First-principles data

Within r2SCAN with HSE06 band edges + a polaron self-interaction correction, lithium on the aluminum site in wurtzite AlN (remark: such peaks were too low in GaN) is found to have an emission maximum assuming radiative electron capture by a center of charge -1 of 2.66 eV.
The reaction SiCl4(g) + H* → SiCl3* + HCl(g) (exchange with a surface group; the two bonds swap partners) at a surface Si atom on Si(111) covered with adsorbed hydrogen (in-plane supercell area of 1.15 nm²) was studied in transition-state theory on r2SCAN+rVV10 (remark: not checked against measurements), where its log10 of the gas-surface reaction rate per available site (s⁻¹) at a reactant partial pressure of 1 Torr and 400 °C equals -15.5, its log10 of the gas-surface reaction rate per available site (s⁻¹) at a reactant partial pressure of 1 Torr and 600 °C equals -11.3, its log10 of the gas-surface reaction rate per available site (s⁻¹) at a reactant partial pressure of 1 Torr and 800 °C equals -8.6, its log10 of the gas-surface reaction rate per available site (s⁻¹) at a reactant partial pressure of 1 Torr and 1000 °C equals -6.7, its base-10 log of the elementary-step rate constant, in s⁻¹, from the adsorbed initial state at 400 °C equals -6.5 and its base-10 log of the elementary-step rate constant, in s⁻¹, from the adsorbed initial state at 600 °C equals -2.0.
dissociative electron attachment to gas-phase IrOF2 yielding O⁻ and IrF2 was studied in CCSD(T)//ωB97X-D3(BJ) (remark: not checked against measurements; some of this molecule's thresholds have a large triples correction; includes a large, rough spin-orbit shift), where its thermodynamic energy threshold E_thr at 0 K equals 2.84 eV.
A complex of arsenic on the silicon site and the oxygen self-interstitial in α-quartz SiO2 (space group P3221, #154) (charge -1, atom: As with 5 O at 1.73 to 1.80 Å, part of the defect) was studied in HSE06 ΔSCF on r2SCAN geometries (remark: such values missed their lab check), where its As 3d core-level binding energy shift relative to substitutional As on the Si site in charge state +1 equals -3.53 eV.
Within optB88-vdW//rev-vdW-DF2, Al–amidinate cleavage on Al/Ir-terminated IrAl(110) (Al(CH3CH(CH2)CH3)2(Me-amd)* → Al(CH3CH(CH2)CH3)2* + Me-amd*) (Me-amd: N,N'-dimethylacetamidinate) (remark: the same calculation in rev-vdW-DF2 missed its lab check; the saddle has no imaginary mode on a rigid slab) is found to have an intrinsic activation energy of the surface step, from the adsorbed reactant of 0.14 eV and a saddle-point energy with respect to the gaseous reactant of -2.25 eV.
the rutile modification of TiO2 ((110)-oriented film at 25% of the full misfit strain on IrO2, P42/mnm symmetry, axes of the ideal rutile cell, a ≤ b) was studied in r2SCAN+rVV10 (remark: this method missed its lab check; functionals disagree on whether it's polar; its symmetry isn't settled; one mode may be slightly unstable; r2SCAN+rVV10 missed a lab check of how strain shifts anatase's soft mode; undoped rutile TiO2 comes out much too soft), where its soft-mode wavenumber along a equals 86 cm-1, its soft-mode frequency along the b axis equals 86 cm-1, its c-axis soft-mode frequency equals 20 cm-1, its soft-mode fraction of the ionic dielectric tensor component ε_ion,aa equals 0.50, its Δε_soft/ε_ion along b equals 0.50 and its relative weight of the soft mode in the phonon part of the permittivity (E ∥ c) equals 1.
*AlH2 → *AlH + *H over Cu(111) was studied in harmonic transition-state theory on optB88-vdW//rev-vdW-DF2 (remark: the same calculation in rev-vdW-DF2 missed its lab check on barriers), where its base-10 logarithm of the forward reaction rate constant in s⁻¹ at 200 °C equals 12.5, its base-10 logarithm of the forward reaction rate constant in s⁻¹ at 300 °C equals 12.6, its base-10 logarithm of the forward reaction rate constant in s⁻¹ at 400 °C equals 12.7 and its lg(k_rev/s⁻¹) at 300 °C, site-normalised, unit coverages equals 11.5.
A palladium interstitial in m-HfO2 was studied in r2SCAN meta-GGA (remark: this charge state isn't settled), where its palladium Bader net charge at a total defect charge of +3 equals 1.06 e.
Within DFT-LDA, a 7-layer stack of H-MoTe2 in AbA BcB CaC AbA BcB CaC AbA stacking (site order: bottom to top, uppercase = anion) (remark: not checked against measurements) is found to have a perpendicular separation of neighbouring atomic planes across the gap between layers 1 and 2 from the bottom of 3.332 Å, a perpendicular separation of neighbouring atomic planes across the gap between layers 2 and 3 from the bottom of 3.338 Å, a perpendicular separation of neighbouring atomic planes across the gap between layers 3 and 4 from the bottom of 3.340 Å, a perpendicular separation of neighbouring atomic planes across the gap between layers 4 and 5 from the bottom of 3.340 Å, a perpendicular separation of neighbouring atomic planes across the gap between layers 5 and 6 from the bottom of 3.340 Å and a perpendicular separation of neighbouring atomic planes across the gap between layers 6 and 7 from the bottom of 3.334 Å.
Within detailed balance with unit sticking on optB88-vdW//rev-vdW-DF2, CH3NC(CH3)NCH2* on ScSi(010) (Sc/Si termination, cell with c < a < b) (remark: the same calculation in rev-vdW-DF2 missed its lab check on binding energies; the program warned about an electronic state) is found to have a log10 k_des(200 °C) in s⁻¹ of -17.5, a log10 k_des(300 °C) in s⁻¹ of -11.2 and a log10 k_des(400 °C) in s⁻¹ of -6.8.
The reaction HfI3* + F* + HI(g) → HfI4* + HF(g) at a top Hf atom (originally bonded to 6 F) on HfF4(100) (1.52 nm² cell) was studied in RPBE//r2SCAN+rVV10 (remark: not checked against measurements), where its ligand uptake energy (negative = exothermic) equals 0.53 eV.
A complex of carbon on the silicon site and carbon on the silicon site in beta-Si3N4 (charge +1, spin 1/2, about Cs symmetry, nucleus: N with 3 Si at 1.73 to 1.74 Å, 2.79 Å from the atom with the most spin, mean of 2 alike) was studied in HSE06 hybrid DFT, where its smallest-magnitude principal value of the ¹⁴N hyperfine tensor equals 1.63 MHz, its nitrogen-14 hyperfine interaction tensor eigenvalue with the middle absolute value equals 1.65 MHz, its principal ¹⁴N hyperfine coupling constant of largest magnitude equals 9.84 MHz and its core-polarization correction to the ¹⁴N Fermi-contact hyperfine coupling equals -2.51 MHz.